compound, system, method, remark, result
Ia-3 In2O3 with 9.5×10²⁰ Ti atoms/cm³ occupying 3.12% of the In positions, "periodic array of neutral dopants, site beside 6 O, at the undoped r2SCAN lattice, site symmetry 2, no spin-orbit coupling", HSE06 on r²SCAN geometries, "not checked against measurements; another form is close in energy, and other methods may prefer it", "electron–dopant coupling strength (RMS matrix element × cell volume, Δk = 0.62 Å⁻¹, 1.21 eV from the CB edge) 52 eV Å³"
*SiCl2CH3 → *SiClCH3 + *Cl over Mo(110), -, rev-vdW-DF2, not checked against measurements, reaction energy with each species adsorbed separately -0.50 eV
the reaction CH3NCH* → CH3N* + CH* on N/Ti-terminated TiN(100), -, rev-vdW-DF2, this method missed its lab check, barrier height from the adsorbed reactant to the transition state 1.65 eV
Sb-substituted polar orthorhombic Hf0.5Zr0.5O2 with Sb on 6.25% of cation sites and 1.56% of the O sites vacant to compensate it, "stress-free, one quasi-random Hf15Zr15Sb2O63 cell, uniform polarization reversal through the tetragonal structure", DFT-LDA, not checked against measurements; the tetragonal structure is distorted, "energy barrier for polarization reversal 52.3 meV per formula unit; energy of the switched state referenced to the as-built state, dopants staying on the same sites 36.0 meV per formula unit; Psp (half the switching charge along c) 49.2 μC/cm2"